According to r2SCAN, orthorhombic Mg2SO (Cmmm, No. 65) (shear strain of +1.8% between the [010] and [100] directions) has a mean distance to the nearest neighbour of 2.093 Å, a shortest distance from O to its first shell of neighbours of 1.988 Å and a longest distance from O to its first shell of neighbours of 2.036 Å.